DFT results

r²SCAN ΔSCF on r²SCAN+rVV10 geometries predicts that an O atom (in C12H21O5Ti; bonded to 2 O) of the adsorbed product of the step O-Ti(C5Me5)(OMe)2* + O3 → O-Ti(OMe)2(C5Me5O3)* (earlier: Ti(C5Me5)(OMe)3 binds at O-H and loses OMe as MeOH) on (101) surface of α-cristobalite SiO₂ with a single-silanol density of 4.9 nm⁻² (surface coverage 0.61 nm⁻²) (remark: not checked against measurements; the product may have lower forms) has an initial-state part of the O 1s shift (relative to O bonded to 2 O in gaseous O3) of -4.72 eV.